| compound | symmetry | system | theory | density of states within about 0.2 eV of the Fermi energy [states/eV per atom] |
|---|---|---|---|---|
| Ti3Mo2Pt(010) surface | Cmmm, orthorhombic | 19.9-Å-thick slab | DFT (r2SCAN) | 0.943 |
| VHfTaC3 | I4mm | (110) surface, 6.6 Å film | hybrid DFT (HSE06) | 0.231 |
| Sc2ZrIn | - | thin (100)-oriented layer, film thickness ca. 13 Å, Miller indices {110} in the underlying tetragonal lattice, Li substitution at the outermost Sc positions | DFT (r2SCAN) | 1.369 |
| CaY4Rh5 | P4/mmm, tetragonal | - | DFT-PBEsol | 0.442 |